Simulation summary

* monoclinic RhFeS4 (space group P21/c, #14): r2SCAN meta-GGA lattice parameter along the a axis 5.549 Å, lattice parameter b 5.549 Å, cell length c 5.547 Å, crystal density 5.580 g cm⁻³, nearest-neighbor distance averaged over all atoms 2.267 Å, angle between the a and c axes of the conventional cell 90.22 °
* ScInGaCrO6 (space group R3): PBEsol+DMFT largest local d moment surviving at long times in the paramagnet 2.933 Bohr magnetons, largest equal-time local magnetic moment of any d shell 3.064 Bohr magnetons
* Ti2TaRuAl4 (space group Pmm2), V substituting for Ta, 1 in 4: r2SCAN meta-GGA density of states N(E) averaged over approximately EF ± 0.4 eV 0.641 states/eV per atom
* BiAlO3 (space group Pcca), (001) surface, 19.6 Å film: WC (remark: doubtful: it includes the strain energy of another functional's geometry) surface energy σ 1.54 J m⁻²
* rhombohedral KTe3O6F (space group R-3, #148), neutral vacant F site (Va_{F}), supercell size: 44 atoms, reference: pure elements: r2SCAN meta-GGA formation energy E_f 4.58 eV
* monoclinic ZrMg2O4 (space group C2/m, #12): DFT (PBEsol) cell volume per atom 12.9 A^3/atom
* LaYCo2 (space group Amm2): PET-OMat-S (machine-learned potential) (remark: without LO-TO splitting) highest optical phonon frequency at Γ 211 cm-1
* Sb6STe8, neutral S-on-Sb antisite (S_{Sb}) (site 3 of 3) in a sheet, 30 atoms per supercell: HSE06 hybrid DFT (remark: doubtful) electron work function 5.37 eV